Simulation summary

interstitial C at the metastable form of the coincidence interface of Si-terminated NiSi2(111) with O-terminated α-quartz SiO2(0001), area per solute 0.88 nm², supercell with 7:4 surface cells, rotation angle 19.1°, in-plane strains in SiO2 of 2.4% and 2.4% / RPBE (remark: the same calculation in r2SCAN missed its lab check; an idealized interface, with no sites tried inside the SiO2; the partner has distorted; the clean interface may be only metastable; the conductor would break within itself first; the fracture surfaces are metastable; the bare oxygen-rich face may have a lower form) / solute-induced change in the work of separation per solute atom in the Rice-Wang model, solute on the NiSi2 side after fracture (negative = embrittling): -0.29 eV
B segregated to the coincidence interface between Ir(111) and Ti(0001), interfacial solute density of one atom per 1.02 nm², 16:13 surface cells in coincidence at 13.9°, titanium layer strained by 2.7% and 2.7% / GGA-PBEsol (remark: the same calculation in r2SCAN missed its lab check; an idealized interface, with no sites tried inside the Ti; the interface's composition is only metastable; the conductor would break within itself first) / Rice-Wang change in work of separation per solute atom, solute on the Ir fracture surface (negative if embrittling): 0.23 eV
Mg substituting for Ni at the (110) twin boundary in MnP-type NiSi, one solute atom per 0.68 nm² / RPBE (remark: not checked against measurements; the fracture surfaces are metastable) / effect of solute on work of separation, per solute atom, Rice-Wang (positive = cohesion-enhancing, negative = embrittling), ground-state solute site on either fracture surface: -1.95 eV
interstitial O at the (112)[1-10] symmetric tilt grain boundary in C11b WSi2, 1 solute atom per 0.82 nm² / GGA-PBEsol (remark: not checked against measurements) / effect of solute on work of separation, per solute atom, Rice-Wang (positive = cohesion-enhancing, negative = embrittling), ground-state solute site on either fracture surface: -2.86 eV
interstitial O at the (011) twin boundary in C54 TiSi2, one solute atom per 1.13 nm², with a the shortest axis and c the longest / RPBE (remark: not checked against measurements) / ΔW_sep per solute atom (Rice-Wang), as-cleaved solute site, negative for embrittlement: -2.81 eV
Cl substituting for Al at the RuAl(110)/N-terminated TiN(111) coincidence interface, area per solute 1.64 nm², supercell with 13:21 surface cells, rotation angle 11.3°, in-plane strains in TiN of 1.7% and -1.2% / GGA-PBEsol (remark: the same calculation in r2SCAN missed its lab check; an idealized interface, with no sites tried inside the TiN) / solute-induced change in the work of separation per solute atom in the Rice-Wang model, solute on the RuAl side after fracture (negative = embrittling): -2.06 eV
silver at the commensurate interface between Cu(111) and the Ta-terminated (0001) surface of trigonal Ta2N, area per solute 0.72 nm², supercell with 13:9 surface cells, rotation angle 13.9°, in-plane strains in Ta2N of -1.2% and -1.2% / RPBE (remark: the same calculation in r2SCAN missed its lab check; an idealized interface, with no sites tried inside the Ta2N; the conductor would break within itself first) / Rice-Wang change in work of separation per solute atom, solute on the Cu fracture surface (negative if embrittling): -0.30 eV
Mn substituting for Sc at the Σ3 (112)[1-10] symmetric tilt grain boundary in L12 Al3Sc, one solute atom per 1.64 nm² / r2SCAN meta-GGA (remark: not checked against measurements; the host has moments that may be an artifact; the cut leaves faces that lie above the crystal's plain ones) / effect of solute on work of separation, per solute atom, Rice-Wang (positive = cohesion-enhancing, negative = embrittling), ground-state solute site on either fracture surface: -0.46 eV / solute-induced change in work of separation, with the solute at its most stable site on either fracture surface: -0.05 J m⁻² / FS segregation energy of the solute from a substitutional site in bulk Al3Sc, minimum-energy site on either fracture surface (negative = bound): -1.29 eV
interstitial O at the coincidence interface of B20 CoSi(001) with N-terminated TiN(111), area per solute 1.15 nm², supercell with 6:15 surface cells, rotation angle 0°, in-plane strains in TiN of 1.5% and -2.4% / r2SCAN meta-GGA (remark: this method missed its lab check; an idealized interface, with no sites tried inside the TiN; may not be fully relaxed; the host has moments that may be an artifact; the interface was relaxed in a higher electronic state) / solute-induced change in the work of separation per solute atom in the Rice-Wang model, solute on the CoSi side after fracture (negative = embrittling): -0.73 eV / W_sep(segregated) − W_sep(clean) per unit area, solute on the CoSi fracture surface: -0.10 J m⁻²
sigma-5 (210)[001] symmetric tilt grain boundary in fcc Ir with Ti impurity, 1 solute atom per 0.83 nm² / r2SCAN meta-GGA (remark: only its sign was checked against measurements; the fracture surfaces are metastable) / effect of solute on work of separation, per solute atom, Rice-Wang (positive = cohesion-enhancing, negative = embrittling), ground-state solute site on either fracture surface: -0.17 eV / solute-induced change in work of separation, with the solute at its most stable site on either fracture surface: -0.03 J m⁻²
Mo-site S at the symmetric tilt grain boundary with (103) boundary plane and [010] tilt axis in C11b MoSi2, 1 solute atom per 0.99 nm² / r2SCAN meta-GGA (remark: not checked against measurements) / ΔW_sep per solute atom (Rice-Wang), as-cleaved solute site, negative for embrittlement: -5.18 eV / segregation-induced change in ideal work of fracture per unit area, solute staying at its as-cleaved site: -0.84 J m⁻² / E(solute at its as-cleaved free-surface site) − E(solute substituted in bulk MoSi2): -6.35 eV
P incorporated on an interfacial Ni lattice site in a commensurate NiAl(110)/Ru(0001) heterostructure, interfacial solute density of one atom per 0.93 nm², 8:15 surface cells in coincidence at 30°, ruthenium layer strained by -0.2% and -2.2% / RPBE (remark: the same calculation in r2SCAN missed its lab check; an idealized interface, with no sites tried inside the Ru; the conductor would break within itself first) / Rice-Wang change in work of separation per solute atom, solute on the Ru fracture surface (negative if embrittling): -0.84 eV
B segregant at the Ti-terminated Ir(111)/TiN(111) coincidence interface, area per solute 1.02 nm², supercell with 16:13 surface cells, rotation angle 13.9°, in-plane strains in TiN of 0.8% and 0.8% / RPBE (remark: the same calculation in r2SCAN missed its lab check; an idealized interface, with no sites tried inside the TiN; the conductor would break within itself first) / Rice-Wang change in work of separation per solute atom, solute on the Ir fracture surface (negative if embrittling): -0.39 eV
Ta solute at the (21-31) twin boundary in hexagonal close-packed Ru, 1 solute atom per 0.93 nm² / RPBE (remark: only its sign in r2SCAN was checked against measurements) / ΔW_sep per solute atom (Rice-Wang), as-cleaved solute site, negative for embrittlement: 0.23 eV
zinc solute at the Σ7 CSL symmetric tilt boundary (321)[-111] in fcc copper, 1 solute atom per 0.96 nm² / r2SCAN meta-GGA (remark: only its sign was checked against measurements) / effect of solute on work of separation, per solute atom, Rice-Wang (positive = cohesion-enhancing, negative = embrittling), ground-state solute site on either fracture surface: -0.19 eV / solute-induced change in work of separation, with the solute at its most stable site on either fracture surface: -0.03 J m⁻²
Mg substituting for Al at the Σ5 (310)[001] symmetric tilt grain boundary in NiAl with the CsCl structure, 1 solute atom per 0.78 nm² / GGA-PBEsol (remark: not checked against measurements) / effect of solute on work of separation, per solute atom, Rice-Wang (positive = cohesion-enhancing, negative = embrittling), ground-state solute site on either fracture surface: -0.65 eV
S at the Σ11 (332)[1-10] symmetric tilt grain boundary in bcc Mo, one solute atom per 0.93 nm² / GGA-PBEsol (remark: only its sign in r2SCAN was checked against measurements) / effect of solute on work of separation, per solute atom, Rice-Wang (positive = cohesion-enhancing, negative = embrittling), ground-state solute site on either fracture surface: -1.98 eV
sigma-5 (210)[001] symmetric tilt grain boundary in fcc Al with Ga impurity, 1 solute atom per 0.89 nm² / GGA-PBEsol (remark: only its sign in r2SCAN was checked against measurements) / effect of solute on work of separation, per solute atom, Rice-Wang (positive = cohesion-enhancing, negative = embrittling), ground-state solute site on either fracture surface: -0.23 eV
F segregant at the Σ3 (112)[1-10] STGB in bcc W, 1 solute atom per 0.74 nm² / GGA-PBEsol (remark: only its sign in r2SCAN was checked against measurements) / ΔW_sep per solute atom (Rice-Wang), as-cleaved solute site, negative for embrittlement: -4.76 eV
S substituting for W at the coincidence interface of tetragonal WSi2(110) with Ti-terminated TiN(111), area per solute 0.71 nm², supercell with 4:9 surface cells, rotation angle 0.2°, in-plane strains in TiN of 1.2% and 0.4% / RPBE (remark: the same calculation in r2SCAN missed its lab check; an idealized interface, with no sites tried inside the TiN; the conductor would break within itself first) / solute-induced change in the work of separation per solute atom in the Rice-Wang model, solute on the TiN side after fracture (negative = embrittling): -4.11 eV
interfacial H in the Cu(111)/TaN(111) coincidence cell (rocksalt TaN terminated by Ta), area per solute 0.72 nm², supercell with 13:9 surface cells, rotation angle 13.9°, in-plane strains in TaN of -2.3% and -2.3% / RPBE (remark: the same calculation in r2SCAN missed its lab check; an idealized interface, with no sites tried inside the TaN; the partner has distorted; the conductor would break within itself first) / Rice-Wang change in work of separation per solute atom, solute on the Cu fracture surface (negative if embrittling): -0.08 eV
Ru segregant at the coincidence interface between Mo(110) and β-Si3N4(0001), area per solute 1.05 nm², supercell with 15:2 surface cells, rotation angle 19.5°, in-plane strains in Si3N4 of 3.6% and 1.5% / RPBE (remark: the same calculation in r2SCAN missed its lab check; an idealized interface, with no sites tried inside the Si3N4; the fracture surfaces are metastable) / Rice-Wang change in work of separation per solute atom, solute on the Mo fracture surface (negative if embrittling): 0.65 eV
C at the coincidence interface of Cu(111) with bcc Ta(110), one solute atom per 0.78 nm², matched at 14:10 surface cells, rotated by 10.2°, Ta strained by 3.1% and -2.7% / GGA-PBEsol (remark: the same calculation in r2SCAN missed its lab check; an idealized interface, with no sites tried inside the Ta; the conductor would break within itself first) / Rice-Wang change in work of separation per solute atom, solute on the Cu fracture surface (negative if embrittling): 2.95 eV
Co substituting for Al at the Σ5 (310)[001] symmetric tilt grain boundary in RuAl with the CsCl structure, 1 solute atom per 0.84 nm² / GGA-PBEsol (remark: not checked against measurements; the host has moments that may be an artifact) / effect of solute on work of separation, per solute atom, Rice-Wang (positive = cohesion-enhancing, negative = embrittling), ground-state solute site on either fracture surface: 0.45 eV
P at the metal/ceramic-type coincidence boundary joining Rh(111) to the Si-terminated (111) face of 3C-SiC, area per solute 0.75 nm², supercell with 4:3 surface cells, rotation angle 30°, in-plane strains in SiC of 0.7% and 0.7% / r2SCAN meta-GGA (remark: this method missed its lab check; an idealized interface, with no sites tried inside the SiC; the conductor would break within itself first) / Rice-Wang change in work of separation per solute atom, solute on the Rh fracture surface (negative if embrittling): -1.16 eV / change in work of separation per area for cleavage that leaves the solute on rhodium: -0.25 J m⁻²
S at the Σ5 (210)[001] symmetric tilt grain boundary in fcc Rh, one solute atom per 0.81 nm² / GGA-PBEsol (remark: only its sign in r2SCAN was checked against measurements) / effect of solute on work of separation, per solute atom, Rice-Wang (positive = cohesion-enhancing, negative = embrittling), ground-state solute site on either fracture surface: -1.99 eV
interstitial O at the (10-12) twin boundary in WC-type TaN, one solute atom per 0.69 nm² / r2SCAN meta-GGA (remark: not checked against measurements) / effect of solute on work of separation, per solute atom, Rice-Wang (positive = cohesion-enhancing, negative = embrittling), ground-state solute site on either fracture surface: -2.24 eV / solute-induced change in work of separation, with the solute at its most stable site on either fracture surface: -0.52 J m⁻² / free-surface segregation energy ΔE_seg^FS in TaN, relative to the solute on an interstitial bulk site, for the most stable site on either fracture surface (negative = segregation favored): -5.55 eV
W at the coincidence interface of Mo(110) with N-terminated WC-type TaN(0001), one solute atom per 1.05 nm², matched at 15:14 surface cells, rotated by 0.4°, TaN strained by 1.4% and -0.7% / GGA-PBEsol (remark: the same calculation in r2SCAN missed its lab check; an idealized interface, with no sites tried inside the TaN; the fracture surfaces are metastable) / Rice-Wang change in work of separation per solute atom, solute on the Mo fracture surface (negative if embrittling): 0.02 eV
B substituting for Si at the coincidence interface of tetragonal MoSi2(110) with β-Si3N4(0001), area per solute 0.53 nm², supercell with 3:1 surface cells, rotation angle 29.9°, in-plane strains in Si3N4 of 3.1% and 2.8% / GGA-PBEsol (remark: the same calculation in r2SCAN missed its lab check; an idealized interface, with no sites tried inside the Si3N4; the fracture surfaces are metastable) / solute-induced change in the work of separation per solute atom in the Rice-Wang model, solute on the MoSi2 side after fracture (negative = embrittling): 0.37 eV
S substituting for Ru at the RuAl(110)/Ta-terminated WC-type TaN(0001) coincidence interface, area per solute 1.51 nm², supercell with 6:10 surface cells, rotation angle 24.7°, in-plane strains in TaN of 1.6% and -0.5% / r2SCAN meta-GGA (remark: this method missed its lab check; an idealized interface, with no sites tried inside the TaN; the host has moments that may be an artifact; the conductor would break within itself first) / solute-induced change in the work of separation per solute atom in the Rice-Wang model, solute on the RuAl side after fracture (negative = embrittling): -1.43 eV / W_sep(segregated) − W_sep(clean) per unit area, solute on the RuAl fracture surface: -0.15 J m⁻²
Al_Co at the coincidence interface of B20 CoSi(001) with O-terminated α-quartz SiO2(0001), area per solute 1.54 nm², supercell with 8:7 surface cells, rotation angle 0°, in-plane strains in SiO2 of 2.9% and 1.8% / RPBE (remark: the same calculation in r2SCAN missed its lab check; an idealized interface, with no sites tried inside the SiO2; the partner has distorted; the host has moments that may be an artifact; the interface was relaxed in a higher electronic state; the fracture surfaces are metastable; the conductor would break within itself first; the bare oxygen-rich face may have a lower form) / solute-induced change in the work of separation per solute atom in the Rice-Wang model, solute on the CoSi side after fracture (negative = embrittling): -0.16 eV
interstitial C at the coincidence interface of RhAl(110) with O-terminated α-quartz SiO2(0001), one solute atom per 1.25 nm², matched at 10:6 surface cells, rotated by 0°, SiO2 strained by 0.9% and -1.1% / r2SCAN meta-GGA (remark: this method missed its lab check; an idealized interface, with no sites tried inside the SiO2; the partner has distorted; the conductor would break within itself first; the fracture surfaces are metastable; the bare oxygen-rich face may have a lower form) / solute-induced change in the work of separation per solute atom in the Rice-Wang model, solute on the RhAl side after fracture (negative = embrittling): 0.28 eV / W_sep(segregated) − W_sep(clean) per unit area, solute on the RhAl fracture surface: 0.04 J m⁻²